Simulation summary

Crystal, Space group, expt., Theory, Result
monoclinic Be3CuFe2, "C2/m, monoclinic", -, r²SCAN, theoretical density 5.83 g/cc; signed distance to the hull of all other phases (positive above) 149 meV/atom; E_coh 4.13 eV/atom; electronic density of states at the Fermi level N(E_F) 0.38 per eV per atom
orthorhombic Al2BeS4, "Pnma, orthorhombic", -, r2SCANh, formation energy from the elements -1.25 eV/atom
orthorhombic SnTi3, -, SnTi3 (P63/mmc): density = 6 g/cm³, r²SCAN, theoretical density 6.03 g/cc; signed distance to the hull of all other phases (positive above) 14 meV/atom
trigonal IrMnSrO6, "P312, trigonal", -, r2SCAN+U, maximum local magnetic moment 2.58 μ_B; magnetization 0.00 T; magnetic energy difference ΔE = E_other − E_FM (lowest-energy other order) -116 meV per magnetic atom
hexagonal AlGaY, "P-6m2, hexagonal", -, r²SCAN, V/N 21.4 Å^3/atom
Y2CoIn8, P4/mmm, -, r²SCAN, bulk modulus 69 GPa
triclinic Hg7O6Cl2, "P-1, triclinic", -, r2SCAN+D4, theoretical density 9.27 g/cc
tetragonal Al7Pt6Fe4Mn3, "P4mm, tetragonal", -, r²SCAN, magnetization M 0.22 μB/atom
orthorhombic OsCs2O4, "Amm2, orthorhombic", -, r²SCAN, V/N 20.2 Å^3/atom
tetragonal Rb4OI2, "I4/mmm, tetragonal", -, r²SCAN, magnetization M 0.00 μB/atom
triclinic Fe5F14, "P-1, triclinic", -, r2SCAN+U, maximum local magnetic moment 4.05 μ_B; magnetization 0.20 T; magnetic energy difference ΔE = E_other − E_FM (lowest-energy other order) -91 meV per magnetic atom
monoclinic MnMgS2, "C2/c, monoclinic", -, r²SCAN, maximum altermagnetic spin splitting 0.53 eV; avg. altermagnetic splitting ΔE_avg 0.061 eV; E(lowest non-altermagnetic order) − E(lowest altermagnetic order) 14.6 meV per magnetic atom
tetragonal IrMg2H5, "P4/nmm, tetragonal", -, r²SCAN, magnetization M 0.00 μB/atom
orthorhombic PdFe6LiN2, "Cmme, orthorhombic", -, r²SCAN, calculated band-gap energy 0.00 eV
orthorhombic (C2H4O)(Br2), "Cmcm, orthorhombic", -, r2SCAN+D4, V/N 15.3 Å^3/atom
cubic RhFe3, "Pm-3m, cubic", Fe0.75Rh0.25 (alloy): saturation moment per atom = 2.39 μB (0 K), r²SCAN, maximum local magnetic moment 3.14 μ_B; magnetization 2.23 T; unsigned degree of spin polarisation at E_F 39 %; magnetic energy difference ΔE = E_other − E_FM (lowest-energy other order) 101 meV per magnetic atom